[PBEsol] Al: lattice constant a = 4.012 Å, density = 2.775 g/cm³, mean distance to the nearest neighbour = 2.837 Å; vs expt.: a = 4.049 Å (fcc), density = 2.7 g/cm³ (cubic, 293 K)